Computed values

Within LDA, AlB3N4 (Pmm2) is found to have a calculated band gap Eg of 2.4 eV.
Within PET-OMAD-S (machine-learned potential), TaNbV2O10 (Pm) (-2.4% biaxial strain in the (100) plane) is found to have an E_strain of 15.65 meV per atom and an avg. in-plane stress (+ = tension) of -7.985 GPa.
Within r²SCAN, SrSnP (P4/nmm) is found to have a formation enthalpy of -0.9 eV atom⁻¹.
BaAlGa (P-6m2) was studied in PBEsol, where its cell volume per atom equals 29 Å³ per atom.
Within PBEsol, ordered Hg0.25Zn0.75S (P3m1) is found to have a unit-cell parameter a of 3.858 Å, a c of 12.83 Å, a ρ of 5.272 g/cm3, a ⟨dNN⟩ of 2.344 Å, a shortest Hg–neighbor distance in the first coordination shell of 2.497 Å and a maximum distance from Hg to its first-shell neighbors of 2.504 Å.
Within PBEsol, Zr6NiZn (Pm-3) (-0.8% axial strain in the [111] direction) is found to have a cell volume per atom of 19 Å³ per atom.
Ti3NbC4 (P-43m) (+1% axial strain in the [110] direction) was studied in r²SCAN, where its DOS within ~0.2 eV of EF equals 0.390 states/eV per atom.
Within EAM (force field), L12 TiNi3 is found to have a bulk elastic modulus of 141 GPa.